First-principles data

* 4H-SiC, pair made of B incorporated on the C sublattice and Be incorporated on the Si sublattice, 4H polytype, charge 0, spin 1/2, on the hexagonal site of Si and the quasi-cubic site of C, about Cs symmetry, nucleus: C with 4 Si at 1.89 to 1.90 Å, 2.95 Å from the atom with the most spin, mean of 2 alike: HSE06 hybrid DFT (remark: this charge is never the stable one; probably depends on the cell's size) isotropic ¹³C hyperfine coupling a 3.82 MHz, axial ¹³C hyperfine coupling b (A∥ = a + 2b) 3.74 MHz, net spin on the atom (in its Voronoi cell) 0.033 electrons, net s spin on the atom (in its PAW sphere) 0.001 electrons, net p spin on the atom (in its PAW sphere) 0.020 electrons